* amorphous Ga-Zn oxide (Ga:Zn = 1:5), O atom (bonded to 4 Zn; 3.54 Å from the defect) at interstitial H (charge -1; as H on metal; nearest metals Zn at 1.6 Å, Zn at 1.7 Å, Zn at 3.2 Å, Zn at 3.2 Å and Zn at 3.2 Å): r2SCAN (remark: not checked against measurements; a learned potential made the glass; usually not the lowest form at this charge; without the cell's charged background, about 0.2 eV higher per unit of positive charge; with the core hole its sign may differ) initial-state O 1s core-level shift (CLS) from the mean O binding energy in the defect-free film -0.19 eV, initial-state contribution to the O 1s binding energy shift, referenced to the same atom with no defect present 0.01 eV
* methyl-terminated OSG (SiCOH) with Me/Si ≈ 0.67 (Si27C18O45H54 cell), reaction Si-CH3 + HCl → Si-Cl + CH4 of one molecule with one Si-CH3 bond, attack on Si bonded to 3 O and 1 C, cleaving one typical 1.84 Å bond to C that carries 3 H and 1 Si, at 111°, 111° and 111° to that bond: r2SCAN+rVV10 (remark: the glass is a bond-switching model) calculated supercell bandgap at the Γ point prior to insertion of the molecule 6.12 eV, calculated HOMO–LUMO gap of the reactant-complex cell at Γ 6.17 eV, calculated zone-centre energy gap of the cell at the reaction's saddle point 5.14 eV, calculated cell bandgap at the Γ point after the reaction 6.17 eV
* zinc-blende ZnS(110), with one H2S for each top Zn, a third of them split into SH and H, band of the wag of SH2 bonded to Zn (the lower in wavenumber of 2 such; 3 modes per cell), 1.2 nm² cell: r2SCAN+rVV10 intensity-weighted band centre (harmonic) 505 cm^-1, harmonic band position after H → D exchange 368 cm^-1
* bare W(110), Mo atom (bonded to 6 C) of intact adsorbed Mo(CO)6, coverage 0.88 per nm²: PBEsol ΔSCF on r2SCAN+rVV10 geometries (remark: its lab check passed, but had no case like this; its calibration, in a metal, may not carry over; at best metastable, as a reacted form is lower; less sure for a transition metal in a compound) Mo 3d5/2 core-electron binding energy (CEBE) from EF on a scale anchored to one measured line 227.85 eV
* reaction Ir(EtCp)(cod)* + H* → Ir(cod)* + EtCpH* on Ir(111), EtCpH: 1-ethylcyclopentadiene, cod: 1,5-cyclooctadiene: harmonic transition-state theory on r2SCAN+rVV10//rev-vdW-DF2 (remark: the same calculation in rev-vdW-DF2 missed its lab check on barriers; the path may rise further; only an estimate, as no saddle converged) log₁₀(k1/s⁻¹), forward step, per site with θ = 1 for each adsorbed reactant, T = 200 °C 3.7, log₁₀(k1/s⁻¹), forward step, per site with θ = 1 for each adsorbed reactant, T = 300 °C 5.1, log₁₀(k1/s⁻¹), forward step, per site with θ = 1 for each adsorbed reactant, T = 400 °C 6.1, base-10 logarithm of the per-site reverse rate constant in s⁻¹ at 300 °C and unit coverages -17.3
* gaseous Cu3(C5HF6N2)3 in the saturated vapor over solid Cu3(C5HF6N2)3 (C5HF6N2 has SMILES FC(F)(F)c1cc(C(F)(F)F)[n-]n1), P-1 molecular crystal with 2 formula units in the primitive unit cell: r2SCAN+rVV10//rev-vdW-DF2 (remark: the same calculation in rev-vdW-DF2 missed its lab check on differences between like compounds; melting and decomposition are ignored; a very soft mode may overstate the entropy and pressure) vapor mole fraction yi at P_sat = 1 Torr 1
* O vacancy near the interface of a SiO2 layer on top of Si3N4, z = 1.4 Å into a-SiO2 (z = 0 at interface 2), bonding neighbors: 2 Si, EF = 0 at the a-Si3N4 VBM, O2 molecules as chemical potential reference: HSE06 (remark: one site in one model; not checked against measurements) formation energy, charge state +2 4.86 eV, formation energy, charge state +1 5.55 eV
* gas-phase dissociative ionization e⁻ + SnH2(tBu) → SnH2⁺ (as loosely held pieces) + tBu + 2 e⁻: ωB97M-V//ωB97X-D3(BJ) (remark: not checked against measurements) 0 K thermochemical threshold energy 9.04 eV